amorphous In-Zn oxide (In:Zn = 2:1), In atom (bonded to 5 O; to 6 O without the defect; 2.41 Å from the defect) at an O vacancy holding one H (charge +1; as H on metal; the missing O was bonded to 3 In; nearest metals In at 2.0 Å, In at 2.3 Å, In at 2.4 Å, In at 3.1 Å and In at 3.2 Å) by r2SCAN (remark: not checked against measurements; a learned potential made the glass; the structure isn't a minimum in HSE06; without the cell's charged background, about 0.2 eV higher per unit of positive charge; with the core hole its sign may differ) => initial-state In 1s binding energy relative to the average for indium in the defect-free film 0.35 eV, initial-state In 1s core-level binding energy shift relative to the same atom in the defect-free structure 0.48 eV
Al_4 adsorbed on C54-phase TiSi2(001), clean surface, most stable flat-lying geometry by r2SCAN+rVV10 (remark: the thin slab distorts; the surface is metastable, as it has a lower form) => shortest intracluster Al–Al distance 2.54 angstrom, shortest bond length to surface Si 2.39 angstrom, cluster-projected net spin moment, Hirshfeld scheme 0.0 μ_B, cluster–support adhesion energy, E_adh (gas-phase cluster fixed in the adsorbed geometry as reference, positive for binding) 9.32 eV